First-principles data

formula	space group	method	bulk modulus K [GPa]
BaSrCu4O6	C2/m	HSE06	97
MgRuSn₂O₆	C2/m	MACE-MPA-0 (machine-learned potential)	108